Compound; Symmetry; Method; Spontaneous polarisation [μC/cm²]
tetragonal praseodymium bismuth gold oxide PrBi2AuO4; P4/mmm, No. 123; r2SCAN, at 0 K, by one route; 0.0
orthorhombic lead titanium oxide Pb3Ti2O7; Imm2, No. 44; r2SCAN+rVV10, at 0 K, by one route; 77.8
orthorhombic BrI4Nb; Pmmn, No. 59; r2SCAN+rVV10, at 0 K, by one route; 0.0
Bi2Te3; C2/m; r2SCAN+D4, at 0 K, by one route; 0.0
LiNbO3-type FeInO3; R3c, No. 161; r2SCAN+U, at 0 K, by one route; 91.0
rhombohedral lithium iron fluoride Li3FeF6; R3, No. 146; PBE+U, at 0 K, by one route; 34.0
trigonal BrCl3Ge2; P3m1, No. 156; optB86b-vdW, at 0 K, by one route; 0.1
orthorhombic Ge2PbSe3; Ama2, No. 40; r2SCAN+rVV10, at 0 K, by one route; 61.6
trigonal Br6GePb2; P31m, No. 157; r2SCAN+rVV10, at 0 K, by one route; 6.2
monoclinic silver manganese hafnium sulfide Ag2MnHfS4; Pm, No. 6; r2SCAN+rVV10, at 0 K, by one route; 16.5
BiSeBr; Pmn21; r2SCAN+D4, at 0 K, by one route; 17.8
rhombohedral CrFe3H4O8; R3m, No. 160; r2SCAN+rVV10, at 0 K, by one route; 49.4